Simulation summary

Calculations on interstitial Ar in MgZn7Se8 in F-43m (an ordered alloy) with r2SCAN yield a Bader charge of the Ar atom (defect charge 0) of -0.14 e.